Calculated properties

| compound | system | theory | remark | result |
|---|---|---|---|---|
| amorphous HfO₂ with 6.7×10¹⁴ OH/cm² | reaction [C8H17O3P]H* + Hf(NMe2)4 → [C8H17O3P]Hf(NMe2)3* + HNMe2 (Hf(NMe2)4 = tetrakis(dimethylamido)hafnium) at a full inhibitor layer of octylphosphonic acid (bound by OctPO3H2 + OH* → PC8H17O3* + H* + H2O; 5.0 per nm²), less one molecule per cell,, A = 1.19 nm², P = 10 Pa | transition-state theory on optB88-vdW//r²SCAN+rVV10 | not checked against measurements; from a constrained structure, not a true saddle; one patch of a glass that a learned potential made; the final products' energy is unknown; the reference layer relaxed to a lower form; with estimated vibrations | log10 of the net rate per site in s⁻¹ at 150 °C, ignoring competing reactions -53.0; log10 of the net rate per site in s⁻¹ at 250 °C, ignoring competing reactions -44.4; log10 of the net rate per site in s⁻¹ at 350 °C, ignoring competing reactions -38.5 |
| clean (100)-oriented TiN surface | reaction [C12H28NSi]* + Ru(EtCp)2 → EtCp* + [C12H28NSi]Ru(EtCp)* (Ru(EtCp)2 = bis(ethylcyclopentadienyl)ruthenium) at a full inhibitor layer of (dimethylamino)dimethyl(octyl)silane (bound by SiMe2(nOct)(NMe2) → SiC12H28N* + ½ H2; 1.1 per nm²), less one molecule per cell,, A = 1.78 nm², P = 10 Pa | transition-state theory on rev-vdW-DF2//r²SCAN+rVV10 | not checked against measurements; from a constrained structure, not a true saddle; its electronic state is in doubt; the final products' energy is unknown; with estimated vibrations | log10 of the net rate per site in s⁻¹ at 150 °C, ignoring competing reactions -49.4; log10 of the net rate per site in s⁻¹ at 250 °C, ignoring competing reactions -40.1; log10 of the net rate per site in s⁻¹ at 350 °C, ignoring competing reactions -33.8 |
| bare molybdenum(110) | reaction Al(iBu)3 → C12H26Al* + H* (by C-H scission; Al(iBu)3 = triisobutylaluminium) at a full inhibitor layer of butanethiol (bound by BuSH → C4H9S* + ½ H2; 5.9 per nm²), A = 1.54 nm², P = 10 Pa | transition-state theory on optB88-vdW//r²SCAN+rVV10 | not checked against measurements; from a constrained structure, not a true saddle; the final products' energy is unknown; the inhibitors move aside, over an unknown barrier; with estimated vibrations | log10 of the net rate per site in s⁻¹ at 150 °C, ignoring competing reactions -35.9; log10 of the net rate per site in s⁻¹ at 250 °C, ignoring competing reactions -29.8; log10 of the net rate per site in s⁻¹ at 350 °C, ignoring competing reactions -25.5 |
| α-cristobalite SiO₂(101) slab terminated by single silanols at a coverage of 4.9 nm⁻² | reaction O-H* + Ru(PhEt)(Et-chd) → O-Ru(PhEt)(Et-chd·H)* (Ru(PhEt)(Et-chd) = (1-ethyl-1,4-cyclohexadiene)(ethylbenzene)ruthenium), A = 1.63 nm², P = 10 Pa | transition-state theory on rev-vdW-DF2//r²SCAN+rVV10 | this method missed its lab check on sticking probabilities; a lower path may exist; the product can fall back, so it assumes a further step that takes 1 s | log10 of the net rate per site in s⁻¹ at 150 °C, ignoring competing reactions -12.6; log10 of the net rate per site in s⁻¹ at 250 °C, ignoring competing reactions -13.2; log10 of the net rate per site in s⁻¹ at 350 °C, ignoring competing reactions -13.6; log10 of the net rate per site in s⁻¹ at 450 °C, ignoring competing reactions -13.9 |
| bare tungsten(110) | reaction Hf(MeCp)2Me2 → C14H19Hf* + H* (by C-H scission; Hf(MeCp)2Me2 = dimethylbis(methylcyclopentadienyl)hafnium) at a full inhibitor layer of butanethiol (bound by BuSH → C4H9S* + ½ H2; 6.1 per nm²), A = 1.48 nm², P = 10 Pa | transition-state theory on rev-vdW-DF2//r²SCAN+rVV10 | not checked against measurements; from a constrained structure, not a true saddle; the final products' energy is unknown; the inhibitors move aside, over an unknown barrier; with estimated vibrations | log10 of the net rate per site in s⁻¹ at 150 °C, ignoring competing reactions -81.7; log10 of the net rate per site in s⁻¹ at 250 °C, ignoring competing reactions -66.7; log10 of the net rate per site in s⁻¹ at 350 °C, ignoring competing reactions -56.5 |
| bare Cu(111) | reaction [C4H3S]* + HfCp(NMe2)3 → NMe2* + [C4H3S]Hf(C5H5)(NMe2)2* (HfCp(NMe2)3 = (cyclopentadienyl)tris(dimethylamido)hafnium) at a full inhibitor layer of thiophene (bound by thiophene → C4H3S* + ½ H2; 4.7 per nm²), 1.48 nm² cell, gas at 10 Pa | transition-state theory on r²SCAN+rVV10 | not checked against measurements; a structure isn't fully relaxed; from a constrained structure, not a true saddle; the final products' energy is unknown; with estimated vibrations | log10 of the net rate per site in s⁻¹ at 150 °C, ignoring competing reactions -42.5; log10 of the net rate per site in s⁻¹ at 250 °C, ignoring competing reactions -34.9; log10 of the net rate per site in s⁻¹ at 350 °C, ignoring competing reactions -29.7 |
| Mo native oxide, modeled as a-MoO₃ with 4.1 OH/nm² | reaction Ru(tmm)(CO)3 → Ru(tmm)(CO)2* + CO (Ru(tmm)(CO)3 = tricarbonyl(trimethylenemethane)ruthenium) at a full inhibitor layer of aniline (bound by aniline + OH* → C6H6N* + H2O; 2.7 per nm²), less one molecule per cell,, A = 1.46 nm², P = 10 Pa | transition-state theory on optB88-vdW//r²SCAN+rVV10 | not checked against measurements; a structure isn't fully relaxed; from a constrained structure, not a true saddle; one patch of a glass that a learned potential made; with estimated vibrations | log10 of the net rate per site in s⁻¹ at 150 °C, ignoring competing reactions -9.9; log10 of the net rate per site in s⁻¹ at 250 °C, ignoring competing reactions -7.8; log10 of the net rate per site in s⁻¹ at 350 °C, ignoring competing reactions -6.4 |
| disordered RuO2 layer on Ru(0001), with 3.8 OH per nm² (a model of ruthenium's native oxide) | reaction O-H* + Zr(NMe2)4 → O-Zr(NMe2)3* + HNMe2 (Zr(NMe2)4 = tetrakis(dimethylamido)zirconium), 1.57 nm² cell, gas at 10 Pa | transition-state theory on optB88-vdW//r²SCAN+rVV10 | r2SCAN+rVV10 missed its lab check on sticking probabilities; includes a change of the surface's moments; includes a rearrangement of the surface; its electronic state is in doubt; one patch of a glass that a learned potential made | log10 of the net rate per site in s⁻¹ at 150 °C, ignoring competing reactions 4.2; log10 of the net rate per site in s⁻¹ at 250 °C, ignoring competing reactions 4.1; log10 of the net rate per site in s⁻¹ at 350 °C, ignoring competing reactions 4.1; log10 of the net rate per site in s⁻¹ at 450 °C, ignoring competing reactions 4.1 |
| bare ruthenium(0001) | reaction Ru(tmm)(CO)3 → Ru(tmm)(CO)2* + CO* (Ru(tmm)(CO)3 = tricarbonyl(trimethylenemethane)ruthenium) at a full inhibitor layer of diethyl disulfide (bound by Et2S2 → 2 C2H5S*; 2.5 per nm²), A = 1.57 nm², P = 10 Pa | transition-state theory on r²SCAN+rVV10 | not checked against measurements; from a constrained structure, not a true saddle; the inhibitors move aside, over an unknown barrier; the product can fall back, so it assumes a further step that takes 1 s; the top may be a constrained point on the way into the layer; with estimated vibrations | log10 of the net rate per site in s⁻¹ at 150 °C, ignoring competing reactions -6.2; log10 of the net rate per site in s⁻¹ at 250 °C, ignoring competing reactions -5.2; log10 of the net rate per site in s⁻¹ at 350 °C, ignoring competing reactions -5.4 |
| amorphous Ta2O5 with 4.7 OH per nm² | reaction MoCl5 → MoCl4* + Cl* (with one of the surface's O pulled off it and onto the Mo in the product's settled form), 1.27 nm² cell, gas at 10 Pa | transition-state theory on rev-vdW-DF2//r²SCAN+rVV10 | this method missed its lab check on sticking probabilities; a higher saddle may lie on the way; an upper limit; includes a surface proton's move; no saddle was found; one patch of a glass that a learned potential made; other bonds change too; the slab has a lower form | log10 of the net rate per site in s⁻¹ at 450 °C, ignoring competing reactions 3.4 |
| amorphous WO3 with 4.1 OH per nm² (a model of tungsten's native oxide), carrying the product of O-H* + Ru(EtCp)(dmpd) → O-Ru(EtCp)* + Hdmpd | reaction Ru(EtCp)* + H2 → RuH* + EtCpH, A = 1.46 nm², P = 10 Pa | transition-state theory on rev-vdW-DF2//r²SCAN+rVV10 | not checked against measurements; a lower path may exist; a structure isn't fully relaxed; one patch of a glass that a learned potential made; the precursor's own reaction is doubtful; the product can fall back, so it assumes a further step that takes 1 s; with estimated vibrations | log10 of the net rate per site in s⁻¹ at 150 °C, ignoring competing reactions -12.7; log10 of the net rate per site in s⁻¹ at 250 °C, ignoring competing reactions -12.4; log10 of the net rate per site in s⁻¹ at 350 °C, ignoring competing reactions -12.3; log10 of the net rate per site in s⁻¹ at 450 °C, ignoring competing reactions -12.2 |
| hydroxylated monoclinic ZrO₂(-111) facet bearing 4.5 bridging OH groups per square nanometer | reaction O-H* + Ru(C6H6)(chd) → O-Ru(C6H6)(chd·H)* (Ru(C6H6)(chd) = (benzene)(1,3-cyclohexadiene)ruthenium), A = 1.33 nm², P = 10 Pa | transition-state theory on optB88-vdW//r²SCAN+rVV10 | r2SCAN+rVV10 missed its lab check on sticking probabilities; a lower path may exist; the product can fall back, so it assumes a further step that takes 1 s; the saddle may be that of another motion; with estimated vibrations | log10 of the net rate per site in s⁻¹ at 150 °C, ignoring competing reactions -13.6; log10 of the net rate per site in s⁻¹ at 250 °C, ignoring competing reactions -13.9; log10 of the net rate per site in s⁻¹ at 350 °C, ignoring competing reactions -14.1; log10 of the net rate per site in s⁻¹ at 450 °C, ignoring competing reactions -14.2 |